| formula | space group | functional | remark | result | measured |
|---|---|---|---|---|---|
| SrAl2O4 | P63 | DFT-r2SCAN | - | κ_L along a at room temperature (BTE, r2SCAN) 1.40 W/mK; lattice thermal conductivity along the b axis at room temperature (BTE, r2SCAN) 1.40 W/mK; κ_L,c(300 K) from DFT (r2SCAN) + phonon BTE 1.99 W/mK; cutoff MFP giving half of the total lattice thermal conductivity at room temperature by the BTE with the r2SCAN meta-GGA 2.2 nm; isotopically pure average lattice thermal conductivity at room temperature (r2SCAN, BTE) 1.61 W/mK; 4ph scattering rate Γ_4ph normalised by the total rate for heat-carrying modes at room temperature (BTE with r2SCAN force constants) 13.8 % | - |
| M-type LuTaO4 | No. 15 | DFT-r2SCAN | - | κ_L along a at room temperature (BTE, r2SCAN) 6.79 W/mK; lattice thermal conductivity along the b axis at room temperature (BTE, r2SCAN) 4.25 W/mK; κ_L,c(300 K) from DFT (r2SCAN) + phonon BTE 6.57 W/mK; cutoff MFP giving half of the total lattice thermal conductivity at room temperature by the BTE with the r2SCAN meta-GGA 22.1 nm; isotopically pure average lattice thermal conductivity at room temperature (r2SCAN, BTE) 5.76 W/mK; 4ph scattering rate Γ_4ph normalised by the total rate for heat-carrying modes at room temperature (BTE with r2SCAN force constants) 5.1 % | - |
| BaCa2MgSi2O8 | No. 147 | DFT-r2SCAN | - | κ_L along a at room temperature (BTE, r2SCAN) 3.20 W/mK; lattice thermal conductivity along the b axis at room temperature (BTE, r2SCAN) 3.20 W/mK; κ_L,c(300 K) from DFT (r2SCAN) + phonon BTE 3.80 W/mK; cutoff MFP giving half of the total lattice thermal conductivity at room temperature by the BTE with the r2SCAN meta-GGA 12.9 nm; isotopically pure average lattice thermal conductivity at room temperature (r2SCAN, BTE) 3.43 W/mK; 4ph scattering rate Γ_4ph normalised by the total rate for heat-carrying modes at room temperature (BTE with r2SCAN force constants) 12.6 % | - |
| LaAgOSe | No. 129 | DFT-r2SCAN | - | κ_L along a at room temperature (BTE, r2SCAN) 2.32 W/mK; lattice thermal conductivity along the b axis at room temperature (BTE, r2SCAN) 2.32 W/mK; κ_L,c(300 K) from DFT (r2SCAN) + phonon BTE 0.54 W/mK; cutoff MFP giving half of the total lattice thermal conductivity at room temperature by the BTE with the r2SCAN meta-GGA 3.1 nm; isotopically pure average lattice thermal conductivity at room temperature (r2SCAN, BTE) 1.73 W/mK; 4ph scattering rate Γ_4ph normalised by the total rate for heat-carrying modes at room temperature (BTE with r2SCAN force constants) 15.7 % | - |
| BiZnO3 | No. 146 | DFT-r2SCAN | - | κ_L along a at room temperature (BTE, r2SCAN) 2.04 W/mK; lattice thermal conductivity along the b axis at room temperature (BTE, r2SCAN) 2.04 W/mK; κ_L,c(300 K) from DFT (r2SCAN) + phonon BTE 1.90 W/mK; cutoff MFP giving half of the total lattice thermal conductivity at room temperature by the BTE with the r2SCAN meta-GGA 23.5 nm; isotopically pure average lattice thermal conductivity at room temperature (r2SCAN, BTE) 1.99 W/mK; 4ph scattering rate Γ_4ph normalised by the total rate for heat-carrying modes at room temperature (BTE with r2SCAN force constants) 10.8 % | - |
| Y2GaS | Cmcm | DFT-r2SCAN | without scattering by electrons; metallic, and in good metals electrons carry most of the heat; the lattice part leaves out scattering by electrons, so may be too high | κ_L along a at room temperature (BTE, r2SCAN) 12.10 W/mK; lattice thermal conductivity along the b axis at room temperature (BTE, r2SCAN) 6.12 W/mK; κ_L,c(300 K) from DFT (r2SCAN) + phonon BTE 15.02 W/mK; isotopically pure average lattice thermal conductivity at room temperature (r2SCAN, BTE) 11.27 W/mK; lattice contribution to the thermal conductivity at room temperature, maximized over direction (Boltzmann equation, r2SCAN functional) 15.02 W/mK | - |
| CdAlSbTe | No. 160 | r2SCAN+rVV10 | - | κ_L along a at room temperature (BTE, r2SCAN) 9.09 W/mK; lattice thermal conductivity along the b axis at room temperature (BTE, r2SCAN) 9.09 W/mK; κ_L,c(300 K) from DFT (r2SCAN) + phonon BTE 6.57 W/mK; cutoff MFP giving half of the total lattice thermal conductivity at room temperature by the BTE with the r2SCAN meta-GGA 53.9 nm; isotopically pure average lattice thermal conductivity at room temperature (r2SCAN, BTE) 8.40 W/mK; 4ph scattering rate Γ_4ph normalised by the total rate for heat-carrying modes at room temperature (BTE with r2SCAN force constants) 20.9 % | - |
| PdTeICl | P-1 | r2SCAN+rVV10 | - | κ_L along a at room temperature (BTE, r2SCAN) 2.22 W/mK; lattice thermal conductivity along the b axis at room temperature (BTE, r2SCAN) 2.85 W/mK; κ_L,c(300 K) from DFT (r2SCAN) + phonon BTE 1.14 W/mK; cutoff MFP giving half of the total lattice thermal conductivity at room temperature by the BTE with the r2SCAN meta-GGA 14.5 nm; isotopically pure average lattice thermal conductivity at room temperature (r2SCAN, BTE) 2.02 W/mK; 4ph scattering rate Γ_4ph normalised by the total rate for heat-carrying modes at room temperature (BTE with r2SCAN force constants) 11.0 % | - |
| ZnInAsTe | No. 160 | r2SCAN+rVV10 | - | κ_L along a at room temperature (BTE, r2SCAN) 13.13 W/mK; lattice thermal conductivity along the b axis at room temperature (BTE, r2SCAN) 13.13 W/mK; κ_L,c(300 K) from DFT (r2SCAN) + phonon BTE 10.51 W/mK; cutoff MFP giving half of the total lattice thermal conductivity at room temperature by the BTE with the r2SCAN meta-GGA 193.2 nm; isotopically pure average lattice thermal conductivity at room temperature (r2SCAN, BTE) 12.45 W/mK; 4ph scattering rate Γ_4ph normalised by the total rate for heat-carrying modes at room temperature (BTE with r2SCAN force constants) 15.4 % | - |
| Ba9Nb2O(CN2)N8 | No. 2 | DFT-r2SCAN | - | κ_L along a at room temperature (BTE, r2SCAN) 0.96 W/mK; lattice thermal conductivity along the b axis at room temperature (BTE, r2SCAN) 0.86 W/mK; κ_L,c(300 K) from DFT (r2SCAN) + phonon BTE 0.96 W/mK; cutoff MFP giving half of the total lattice thermal conductivity at room temperature by the BTE with the r2SCAN meta-GGA 14.4 nm; isotopically pure average lattice thermal conductivity at room temperature (r2SCAN, BTE) 0.92 W/mK; 4ph scattering rate Γ_4ph normalised by the total rate for heat-carrying modes at room temperature (BTE with r2SCAN force constants) 18.1 % | - |
| Ca2Pt3O8 | No. 166 | DFT-r2SCAN | - | κ_L along a at room temperature (BTE, r2SCAN) 32.26 W/mK; lattice thermal conductivity along the b axis at room temperature (BTE, r2SCAN) 32.26 W/mK; κ_L,c(300 K) from DFT (r2SCAN) + phonon BTE 16.08 W/mK; cutoff MFP giving half of the total lattice thermal conductivity at room temperature by the BTE with the r2SCAN meta-GGA 117.0 nm; isotopically pure average lattice thermal conductivity at room temperature (r2SCAN, BTE) 27.16 W/mK; 4ph scattering rate Γ_4ph normalised by the total rate for heat-carrying modes at room temperature (BTE with r2SCAN force constants) 2.8 % | - |
| Ag2CdSiS4 | No. 121 | DFT-r2SCAN | - | κ_L along a at room temperature (BTE, r2SCAN) 0.66 W/mK; lattice thermal conductivity along the b axis at room temperature (BTE, r2SCAN) 0.66 W/mK; κ_L,c(300 K) from DFT (r2SCAN) + phonon BTE 0.49 W/mK; cutoff MFP giving half of the total lattice thermal conductivity at room temperature by the BTE with the r2SCAN meta-GGA 7.9 nm; isotopically pure average lattice thermal conductivity at room temperature (r2SCAN, BTE) 0.61 W/mK; 4ph scattering rate Γ_4ph normalised by the total rate for heat-carrying modes at room temperature (BTE with r2SCAN force constants) 32.9 % | - |
| KVO2(TeO4)·H2O | No. 14 | DFT-r2SCAN | - | κ_L along a at room temperature (BTE, r2SCAN) 1.27 W/mK; lattice thermal conductivity along the b axis at room temperature (BTE, r2SCAN) 1.15 W/mK; κ_L,c(300 K) from DFT (r2SCAN) + phonon BTE 1.48 W/mK; cutoff MFP giving half of the total lattice thermal conductivity at room temperature by the BTE with the r2SCAN meta-GGA 8.7 nm; isotopically pure average lattice thermal conductivity at room temperature (r2SCAN, BTE) 1.23 W/mK; 4ph scattering rate Γ_4ph normalised by the total rate for heat-carrying modes at room temperature (BTE with r2SCAN force constants) 16.0 % | - |
| SrSbBr | No. 11 | r2SCAN+rVV10 | without scattering by electrons; metallic, and in good metals electrons carry most of the heat; the lattice part leaves out scattering by electrons, so may be too high | κ_L along a at room temperature (BTE, r2SCAN) 2.65 W/mK; lattice thermal conductivity along the b axis at room temperature (BTE, r2SCAN) 2.87 W/mK; κ_L,c(300 K) from DFT (r2SCAN) + phonon BTE 1.59 W/mK; isotopically pure average lattice thermal conductivity at room temperature (r2SCAN, BTE) 2.39 W/mK; lattice contribution to the thermal conductivity at room temperature, maximized over direction (Boltzmann equation, r2SCAN functional) 2.87 W/mK | - |
| Mg2VO3 | No. 164 | DFT-r2SCAN | without scattering by spins | κ_L along a at room temperature (BTE, r2SCAN) 33.18 W/mK; lattice thermal conductivity along the b axis at room temperature (BTE, r2SCAN) 33.18 W/mK; κ_L,c(300 K) from DFT (r2SCAN) + phonon BTE 25.15 W/mK; isotopically pure average lattice thermal conductivity at room temperature (r2SCAN, BTE) 32.91 W/mK; lattice contribution to the thermal conductivity at room temperature, maximized over direction (Boltzmann equation, r2SCAN functional) 33.18 W/mK | - |
| SrNb4O10 | No. 1 | DFT-r2SCAN | - | κ_L along a at room temperature (BTE, r2SCAN) 3.87 W/mK; lattice thermal conductivity along the b axis at room temperature (BTE, r2SCAN) 3.90 W/mK; κ_L,c(300 K) from DFT (r2SCAN) + phonon BTE 2.62 W/mK; cutoff MFP giving half of the total lattice thermal conductivity at room temperature by the BTE with the r2SCAN meta-GGA 31.0 nm; isotopically pure average lattice thermal conductivity at room temperature (r2SCAN, BTE) 3.57 W/mK; 4ph scattering rate Γ_4ph normalised by the total rate for heat-carrying modes at room temperature (BTE with r2SCAN force constants) 3.5 % | - |
| Sr2SF2 | P-3m1 | DFT-r2SCAN | - | κ_L along a at room temperature (BTE, r2SCAN) 5.48 W/mK; lattice thermal conductivity along the b axis at room temperature (BTE, r2SCAN) 5.48 W/mK; κ_L,c(300 K) from DFT (r2SCAN) + phonon BTE 6.19 W/mK; cutoff MFP giving half of the total lattice thermal conductivity at room temperature by the BTE with the r2SCAN meta-GGA 24.1 nm; isotopically pure average lattice thermal conductivity at room temperature (r2SCAN, BTE) 5.74 W/mK; 4ph scattering rate Γ_4ph normalised by the total rate for heat-carrying modes at room temperature (BTE with r2SCAN force constants) 7.1 % | - |
| Ba3InAs3 | No. 62 | r2SCAN+rVV10 | - | κ_L along a at room temperature (BTE, r2SCAN) 0.95 W/mK; lattice thermal conductivity along the b axis at room temperature (BTE, r2SCAN) 2.06 W/mK; κ_L,c(300 K) from DFT (r2SCAN) + phonon BTE 1.02 W/mK; cutoff MFP giving half of the total lattice thermal conductivity at room temperature by the BTE with the r2SCAN meta-GGA 28.7 nm; isotopically pure average lattice thermal conductivity at room temperature (r2SCAN, BTE) 1.35 W/mK; 4ph scattering rate Γ_4ph normalised by the total rate for heat-carrying modes at room temperature (BTE with r2SCAN force constants) 5.0 % | - |
| DySbO4 | No. 2 | DFT-r2SCAN | - | κ_L along a at room temperature (BTE, r2SCAN) 6.01 W/mK; lattice thermal conductivity along the b axis at room temperature (BTE, r2SCAN) 5.67 W/mK; κ_L,c(300 K) from DFT (r2SCAN) + phonon BTE 4.01 W/mK; cutoff MFP giving half of the total lattice thermal conductivity at room temperature by the BTE with the r2SCAN meta-GGA 50.2 nm; isotopically pure average lattice thermal conductivity at room temperature (r2SCAN, BTE) 5.29 W/mK; 4ph scattering rate Γ_4ph normalised by the total rate for heat-carrying modes at room temperature (BTE with r2SCAN force constants) 6.0 % | - |
| KMg2FeAlSi3O12 | No. 1 | DFT-r2SCAN | without scattering by spins | κ_L along a at room temperature (BTE, r2SCAN) 8.61 W/mK; lattice thermal conductivity along the b axis at room temperature (BTE, r2SCAN) 7.98 W/mK; κ_L,c(300 K) from DFT (r2SCAN) + phonon BTE 0.85 W/mK; isotopically pure average lattice thermal conductivity at room temperature (r2SCAN, BTE) 5.78 W/mK; lattice contribution to the thermal conductivity at room temperature, maximized over direction (Boltzmann equation, r2SCAN functional) 8.64 W/mK | - |
| ordered Mg0.75Zn0.25S | No. 215 | DFT-r2SCAN | - | κ_L along a at room temperature (BTE, r2SCAN) 17.73 W/mK; lattice thermal conductivity along the b axis at room temperature (BTE, r2SCAN) 17.73 W/mK; κ_L,c(300 K) from DFT (r2SCAN) + phonon BTE 17.73 W/mK; cutoff MFP giving half of the total lattice thermal conductivity at room temperature by the BTE with the r2SCAN meta-GGA 70.3 nm; isotopically pure average lattice thermal conductivity at room temperature (r2SCAN, BTE) 18.67 W/mK; 4ph scattering rate Γ_4ph normalised by the total rate for heat-carrying modes at room temperature (BTE with r2SCAN force constants) 8.9 % | - |
| wurtzite-derived ZnSiN2 | - | DFT-r2SCAN | - | κ_L along a at room temperature (BTE, r2SCAN) 50.67 W/mK; lattice thermal conductivity along the b axis at room temperature (BTE, r2SCAN) 52.19 W/mK; κ_L,c(300 K) from DFT (r2SCAN) + phonon BTE 60.26 W/mK; cutoff MFP giving half of the total lattice thermal conductivity at room temperature by the BTE with the r2SCAN meta-GGA 700.3 nm; isotopically pure average lattice thermal conductivity at room temperature (r2SCAN, BTE) 56.21 W/mK; 4ph scattering rate Γ_4ph normalised by the total rate for heat-carrying modes at room temperature (BTE with r2SCAN force constants) 3.7 % | - |
| NaTbO2 | No. 141 | DFT-r2SCAN | - | κ_L along a at room temperature (BTE, r2SCAN) 7.49 W/mK; lattice thermal conductivity along the b axis at room temperature (BTE, r2SCAN) 7.49 W/mK; κ_L,c(300 K) from DFT (r2SCAN) + phonon BTE 6.02 W/mK; cutoff MFP giving half of the total lattice thermal conductivity at room temperature by the BTE with the r2SCAN meta-GGA 85.4 nm; isotopically pure average lattice thermal conductivity at room temperature (r2SCAN, BTE) 7.01 W/mK; 4ph scattering rate Γ_4ph normalised by the total rate for heat-carrying modes at room temperature (BTE with r2SCAN force constants) 22.8 % | - |
| Ca6HfO8 | Fm-3m | DFT-r2SCAN | - | κ_L along a at room temperature (BTE, r2SCAN) 7.54 W/mK; lattice thermal conductivity along the b axis at room temperature (BTE, r2SCAN) 7.54 W/mK; κ_L,c(300 K) from DFT (r2SCAN) + phonon BTE 7.54 W/mK; cutoff MFP giving half of the total lattice thermal conductivity at room temperature by the BTE with the r2SCAN meta-GGA 52.7 nm; isotopically pure average lattice thermal conductivity at room temperature (r2SCAN, BTE) 7.60 W/mK; 4ph scattering rate Γ_4ph normalised by the total rate for heat-carrying modes at room temperature (BTE with r2SCAN force constants) 4.0 % | - |
| sellaite (MgF2) | - | DFT-r2SCAN | - | κ_L along a at room temperature (BTE, r2SCAN) 18.68 W/mK; lattice thermal conductivity along the b axis at room temperature (BTE, r2SCAN) 18.68 W/mK; κ_L,c(300 K) from DFT (r2SCAN) + phonon BTE 29.82 W/mK; cutoff MFP giving half of the total lattice thermal conductivity at room temperature by the BTE with the r2SCAN meta-GGA 15.6 nm; isotopically pure average lattice thermal conductivity at room temperature (r2SCAN, BTE) 22.73 W/mK; 4ph scattering rate Γ_4ph normalised by the total rate for heat-carrying modes at room temperature (BTE with r2SCAN force constants) 8.1 % | thermal conductivity = 21 W/(m K) (single crystal, in the basal plane), thermal conductivity = 0.21 W/(cm K), or 21 W/(m K) (single crystal, along c, at 273 or 293 K) |
| ordered ZnSe0.25S0.75 | No. 160 | DFT-r2SCAN | - | κ_L along a at room temperature (BTE, r2SCAN) 19.40 W/mK; lattice thermal conductivity along the b axis at room temperature (BTE, r2SCAN) 19.40 W/mK; κ_L,c(300 K) from DFT (r2SCAN) + phonon BTE 17.17 W/mK; cutoff MFP giving half of the total lattice thermal conductivity at room temperature by the BTE with the r2SCAN meta-GGA 240.9 nm; isotopically pure average lattice thermal conductivity at room temperature (r2SCAN, BTE) 19.59 W/mK; 4ph scattering rate Γ_4ph normalised by the total rate for heat-carrying modes at room temperature (BTE with r2SCAN force constants) 14.7 % | - |
| Ca3Hf2O7 | No. 36 | DFT-r2SCAN | - | κ_L along a at room temperature (BTE, r2SCAN) 3.33 W/mK; lattice thermal conductivity along the b axis at room temperature (BTE, r2SCAN) 4.20 W/mK; κ_L,c(300 K) from DFT (r2SCAN) + phonon BTE 4.09 W/mK; cutoff MFP giving half of the total lattice thermal conductivity at room temperature by the BTE with the r2SCAN meta-GGA 42.9 nm; isotopically pure average lattice thermal conductivity at room temperature (r2SCAN, BTE) 3.88 W/mK; 4ph scattering rate Γ_4ph normalised by the total rate for heat-carrying modes at room temperature (BTE with r2SCAN force constants) 7.8 % | - |
| CdRh2O4 | No. 227 | DFT-r2SCAN | - | κ_L along a at room temperature (BTE, r2SCAN) 25.03 W/mK; lattice thermal conductivity along the b axis at room temperature (BTE, r2SCAN) 25.03 W/mK; κ_L,c(300 K) from DFT (r2SCAN) + phonon BTE 25.03 W/mK; cutoff MFP giving half of the total lattice thermal conductivity at room temperature by the BTE with the r2SCAN meta-GGA 117.0 nm; isotopically pure average lattice thermal conductivity at room temperature (r2SCAN, BTE) 25.46 W/mK; 4ph scattering rate Γ_4ph normalised by the total rate for heat-carrying modes at room temperature (BTE with r2SCAN force constants) 4.3 % | - |
| Sc2TeS2 | No. 71 | DFT-r2SCAN | - | κ_L along a at room temperature (BTE, r2SCAN) 6.48 W/mK; lattice thermal conductivity along the b axis at room temperature (BTE, r2SCAN) 7.56 W/mK; κ_L,c(300 K) from DFT (r2SCAN) + phonon BTE 4.41 W/mK; cutoff MFP giving half of the total lattice thermal conductivity at room temperature by the BTE with the r2SCAN meta-GGA 23.2 nm; isotopically pure average lattice thermal conductivity at room temperature (r2SCAN, BTE) 6.22 W/mK; r2SCAN four-phonon scattering fraction for heat-carrying modes at room temperature 15.13 % | - |
| InP | - | DFT-r2SCAN | - | κ_L along a at room temperature (BTE, r2SCAN) 74.32 W/mK; lattice thermal conductivity along the b axis at room temperature (BTE, r2SCAN) 74.32 W/mK; κ_L,c(300 K) from DFT (r2SCAN) + phonon BTE 74.32 W/mK; cutoff MFP giving half of the total lattice thermal conductivity at room temperature by the BTE with the r2SCAN meta-GGA 733.0 nm; isotopically pure average lattice thermal conductivity at room temperature (r2SCAN, BTE) 75.02 W/mK; 4ph scattering rate Γ_4ph normalised by the total rate for heat-carrying modes at room temperature (BTE with r2SCAN force constants) 32.2 % | thermal conductivity = 68 W/(m K) (cubic, 300 K) |
| PbGeO3 | No. 148 | r2SCAN+rVV10 | - | κ_L along a at room temperature (BTE, r2SCAN) 15.93 W/mK; lattice thermal conductivity along the b axis at room temperature (BTE, r2SCAN) 15.93 W/mK; κ_L,c(300 K) from DFT (r2SCAN) + phonon BTE 1.98 W/mK; cutoff MFP giving half of the total lattice thermal conductivity at room temperature by the BTE with the r2SCAN meta-GGA 84.4 nm; isotopically pure average lattice thermal conductivity at room temperature (r2SCAN, BTE) 11.38 W/mK; 4ph scattering rate Γ_4ph normalised by the total rate for heat-carrying modes at room temperature (BTE with r2SCAN force constants) 2.4 % | - |
| BaCaSn | Pnma | DFT-r2SCAN | - | κ_L along a at room temperature (BTE, r2SCAN) 1.50 W/mK; lattice thermal conductivity along the b axis at room temperature (BTE, r2SCAN) 1.78 W/mK; κ_L,c(300 K) from DFT (r2SCAN) + phonon BTE 1.50 W/mK; cutoff MFP giving half of the total lattice thermal conductivity at room temperature by the BTE with the r2SCAN meta-GGA 26.1 nm; isotopically pure average lattice thermal conductivity at room temperature (r2SCAN, BTE) 1.61 W/mK; 4ph scattering rate Γ_4ph normalised by the total rate for heat-carrying modes at room temperature (BTE with r2SCAN force constants) 11.0 % | - |